Computed values

DFT-r2SCAN run on YRuIn4 [Pmma] finished: real permittivity ε′ at 633 nm = -0.36, Im(ε) at 633 nm = 26
DFT-r2SCAN run on Zn12Bi [I4/mmm] finished: real permittivity ε′ at 633 nm = -40, Im(ε) at 633 nm = 28
DFT-r2SCAN run on Sr2RhGa3 [P63/mmc] finished: real permittivity ε′ at 633 nm = -0.73, Im(ε) at 633 nm = 16
DFT-r2SCAN run on Ca4Pd2Au5 [P2/m] finished: real permittivity ε′ at 633 nm = -4.1, Im(ε) at 633 nm = 11
DFT-r2SCAN run on La2Rh2Zn3 [C2/m] finished: real permittivity ε′ at 633 nm = 2.4, Im(ε) at 633 nm = 18
DFT-r2SCAN run on Ti4Nb3Mo4 [C2/m] finished: real permittivity ε′ at 633 nm = -5.1, Im(ε) at 633 nm = 24
r²SCAN+rVV10 run on Y2SnBi [Cmcm] finished: real permittivity ε′ at 633 nm = 9.4, Im(ε) at 633 nm = 15
r²SCAN+rVV10 run on SnBi2Se [P21/m] finished: real permittivity ε′ at 633 nm = -0.31, Im(ε) at 633 nm = 14
DFT-r2SCAN run on CaLaPtAu [Amm2] finished: real permittivity ε′ at 633 nm = 0.96, Im(ε) at 633 nm = 6.8
DFT-r2SCAN run on HfCu4Sn [F-43m] finished: real permittivity ε′ at 633 nm = -18, Im(ε) at 633 nm = 30
DFT-r2SCAN run on Ba2PdPt3Sb4 [P-4m2] finished: real permittivity ε′ at 633 nm = -2.4, Im(ε) at 633 nm = 9.2
DFT-r2SCAN run on YGeSi [Cmcm] finished: real permittivity ε′ at 633 nm = -2.9, Im(ε) at 633 nm = 15